Simulation summary

We ran HISS + transition-state theory with r2SCAN prefactors on interstitial H in non-crystalline In-W oxide of metal ratio In:W = 5:1 (165-atom cell, configuration 3) (remark: a learned potential made the glass; the activation energy is too high, to judge by measurements on In-Ga-Zn oxides) and found that its log10 of the defect's diffusivity in cm²/s (at 100 °C, Fermi level at the conduction band minimum, with trapping at charge -1) is -23.3, its log10 of the defect's diffusivity in cm²/s (at 200 °C, Fermi level at the conduction band minimum, with trapping at charge -1) is -18.5, its log10 of the defect's diffusivity in cm²/s (at 300 °C, Fermi level at the conduction band minimum, with trapping at charge -1) is -15.4 and its log10 of the defect's diffusivity in cm²/s (at 400 °C, Fermi level at the conduction band minimum, with trapping at charge -1) is -13.2.
We ran HISS + transition-state theory with r2SCAN prefactors on interstitial H in non-crystalline Ga-Zn oxide of metal ratio Ga:Zn = 2:1 (168-atom cell, configuration 8) (remark: a learned potential made the glass; the activation energy is too high, to judge by measurements) and found that its log10 of the defect's diffusivity in cm²/s (charge +1, at 100 °C) is -19.9, its log10 of the defect's diffusivity in cm²/s (charge +1, at 200 °C) is -15.9 and its log10 of the defect's diffusivity in cm²/s (charge +1, at 400 °C) is -11.4.
When interstitial hydrogen in amorphous indium gallium zinc oxide (In:Ga:Zn = 5:1:6) (162-atom cell, configuration 6) is calculated with DD-PBE0 + transition-state theory with r2SCAN prefactors (remark: a learned potential made the glass; the activation energy is too high, to judge by measurements), the log10 of the defect's diffusivity in cm²/s (charge +1, at 100 °C) is -13.8, the log10 of the defect's diffusivity in cm²/s (charge +1, at 200 °C) is -11.3, the log10 of the defect's diffusivity in cm²/s (charge +1, at 300 °C) is -9.7 and the log10 of the defect's diffusivity in cm²/s (charge +1, at 400 °C) is -8.7.
We ran HISS + transition-state theory with r2SCAN prefactors on interstitial hydrogen in amorphous indium gallium tin oxide (In:Ga:Sn = 4:1:1) (averaged across samples) (remark: a learned potential made the glass; the activation energy is too high, to judge by measurements on In-Ga-Zn oxides) and found that its log10 of the defect's diffusivity in cm²/s (at 100 °C, Fermi level at the conduction band minimum, with trapping at charge -1) is -20.7, its log10 of the defect's diffusivity in cm²/s (at 200 °C, Fermi level at the conduction band minimum, with trapping at charge -1) is -16.6, its log10 of the defect's diffusivity in cm²/s (at 300 °C, Fermi level at the conduction band minimum, with trapping at charge -1) is -14.0 and its log10 of the defect's diffusivity in cm²/s (at 400 °C, Fermi level at the conduction band minimum, with trapping at charge -1) is -12.1.
We ran HSE06 + transition-state theory with r2SCAN prefactors on interstitial hydrogen in amorphous indium–gallium–tin–zinc oxide, In:Ga:Sn:Zn = 2:1:1:2 (145-atom cell, configuration 6) (remark: a learned potential made the glass; the activation energy is too high, to judge by measurements on In-Ga-Zn oxides) and found that its log10 of the defect's diffusivity in cm²/s (charge +1, at 100 °C) is -22.2, its log10 of the defect's diffusivity in cm²/s (charge +1, at 200 °C) is -17.5, its log10 of the defect's diffusivity in cm²/s (charge +1, at 300 °C) is -14.4 and its log10 of the defect's diffusivity in cm²/s (charge +1, at 400 °C) is -12.3.
We ran HISS + transition-state theory with r2SCAN prefactors on hydrogen interstitial in melt-quenched amorphous InGaZnO₄ (270 K/ps) (averaged across samples) (remark: a learned potential made the glass; the activation energy is too high, to judge by measurements) and found that its log10 of the defect's diffusivity in cm²/s (charge +1, at 100 °C) is -19.6.
We ran DD-PBE0 + transition-state theory with r2SCAN prefactors on H_i in amorphous Ga₂O₃ (180-atom cell, configuration 3) (remark: a learned potential made the glass; the activation energy is too high, to judge by measurements) and found that its log10 of the defect's diffusivity in cm²/s (charge +1, at 100 °C) is -15.1, its log10 of the defect's diffusivity in cm²/s (charge +1, at 200 °C) is -12.4, its log10 of the defect's diffusivity in cm²/s (charge +1, at 300 °C) is -10.6 and its log10 of the defect's diffusivity in cm²/s (charge +1, at 400 °C) is -9.4.
When interstitial H in amorphous In-Ge oxide (In:Ge = 5:1) (mean over samples) is calculated with DD-PBE0 + transition-state theory with r2SCAN prefactors (remark: a learned potential made the glass; the activation energy is too high, to judge by measurements on In-Ga-Zn oxides), the log10 of the defect's diffusivity in cm²/s (at 100 °C, Fermi level at the conduction band minimum, with trapping at charge -1) is -16.8, the log10 of the defect's diffusivity in cm²/s (at 200 °C, Fermi level at the conduction band minimum, with trapping at charge -1) is -13.6, the log10 of the defect's diffusivity in cm²/s (at 300 °C, Fermi level at the conduction band minimum, with trapping at charge -1) is -11.6 and the log10 of the defect's diffusivity in cm²/s (at 400 °C, Fermi level at the conduction band minimum, with trapping at charge -1) is -10.1.
We ran HSE06 + transition-state theory with r2SCAN prefactors on interstitial H in amorphous In-Al-Zn oxide (In:Al:Zn = 3:1:2) (154-atom sample no. 4) (remark: a learned potential made the glass; the activation energy is too high, to judge by measurements on In-Ga-Zn oxides) and found that its log10 of the defect's diffusivity in cm²/s (charge +1, at 100 °C) is -20.7, its log10 of the defect's diffusivity in cm²/s (charge +1, at 200 °C) is -16.7, its log10 of the defect's diffusivity in cm²/s (charge +1, at 300 °C) is -14.1 and its log10 of the defect's diffusivity in cm²/s (charge +1, at 400 °C) is -12.3.
When interstitial H in amorphous In-Ga-Zn oxide (In:Ga:Zn = 1:1:2) (mean over samples) is calculated with DD-PBE0 + transition-state theory with r2SCAN prefactors (remark: a learned potential made the glass; the activation energy is too high, to judge by measurements), the log10 of the defect's diffusivity in cm²/s (at 100 °C, Fermi level at the conduction band minimum, with trapping at charge -1) is -18.4 and the log10 of the defect's diffusivity in cm²/s (at 200 °C, Fermi level at the conduction band minimum, with trapping at charge -1) is -14.8.
When interstitial hydrogen in amorphous indium tin zinc oxide (In:Sn:Zn = 3:1:2) (145-atom cell, configuration 5) is calculated with r2SCAN + transition-state theory (remark: a learned potential made the glass; the activation energy is too high, to judge by measurements on In-Ga-Zn oxides), the log10 of the defect's diffusivity in cm²/s (charge +1, at 100 °C) is -18.3, the log10 of the defect's diffusivity in cm²/s (charge +1, at 200 °C) is -15.0, the log10 of the defect's diffusivity in cm²/s (charge +1, at 300 °C) is -12.9 and the log10 of the defect's diffusivity in cm²/s (charge +1, at 400 °C) is -11.5.
We ran HISS + transition-state theory with r2SCAN prefactors on oxygen vacancy in amorphous In–Ga–Zn–O (In:Ga:Zn = 10:1:1) (averaged across samples) (remark: a learned potential made the glass; not checked against measurements) and found that its log10 of the defect's diffusivity in cm²/s (at 100 °C, Fermi level at the conduction band minimum, with trapping at charge 0) is -21.0, its log10 of the defect's diffusivity in cm²/s (at 200 °C, Fermi level at the conduction band minimum, with trapping at charge 0) is -17.0, its log10 of the defect's diffusivity in cm²/s (at 300 °C, Fermi level at the conduction band minimum, with trapping at charge 0) is -14.4 and its log10 of the defect's diffusivity in cm²/s (at 400 °C, Fermi level at the conduction band minimum, with trapping at charge 0) is -12.5.
We ran HISS + transition-state theory with r2SCAN prefactors on interstitial hydrogen in amorphous indium gallium zinc oxide (In:Ga:Zn = 1:2:1) (averaged across samples) (remark: a learned potential made the glass; the activation energy is too high, to judge by measurements) and found that its log10 of the defect's diffusivity in cm²/s (at 100 °C, Fermi level at the conduction band minimum, with trapping at charge -1) is -19.6, its log10 of the defect's diffusivity in cm²/s (at 200 °C, Fermi level at the conduction band minimum, with trapping at charge -1) is -15.8, its log10 of the defect's diffusivity in cm²/s (at 300 °C, Fermi level at the conduction band minimum, with trapping at charge -1) is -13.3 and its log10 of the defect's diffusivity in cm²/s (at 400 °C, Fermi level at the conduction band minimum, with trapping at charge -1) is -11.6.
When interstitial H in non-crystalline Sn-Zn oxide of metal ratio Sn:Zn = 1:1 (155-atom cell, configuration 6) is calculated with DD-PBE0 + transition-state theory with r2SCAN prefactors (remark: a learned potential made the glass; the activation energy is too high, to judge by measurements on In-Ga-Zn oxides), the log10 of the defect's diffusivity in cm²/s (charge +1, at 100 °C) is -16.6, the log10 of the defect's diffusivity in cm²/s (charge +1, at 200 °C) is -13.3, the log10 of the defect's diffusivity in cm²/s (charge +1, at 300 °C) is -11.2 and the log10 of the defect's diffusivity in cm²/s (charge +1, at 400 °C) is -9.7.
When interstitial hydrogen in amorphous indium gallium zinc oxide (In:Ga:Zn = 2:1:3) (162-atom cell, configuration 1) is calculated with HISS + transition-state theory with r2SCAN prefactors (remark: a learned potential made the glass; the activation energy is too high, to judge by measurements), the log10 of the defect's diffusivity in cm²/s (charge +1, at 100 °C) is -20.8, the log10 of the defect's diffusivity in cm²/s (charge +1, at 200 °C) is -16.7 and the log10 of the defect's diffusivity in cm²/s (charge +1, at 300 °C) is -14.0.